Calculated properties

Task: estimate the ωB97M-V//r²SCAN+rVV10 with a CCSD(T) cluster correction result for the etch step (*O)3Si(OH) + HF(g) + NH3(g) → (*O)3SiF + H2O(g) + NH3(g) (HF replacing OH, with NH3 as the proton's relay) on SiO2(101) (α-cristobalite) with a surface hydroxyl density of 4.9 nm⁻² in the form of single silanols (1.63 nm² slab cell) (remark: r2SCAN+rVV10 missed its lab check on barriers; a higher saddle may lie on the way; other bonds change too; the saddle covers only a later part of the step).
Answer: activation energy from the adsorbed state 1.01 eV and max_(i<j) (Ej − Ei) along the reaction path, including desorption 1.15 eV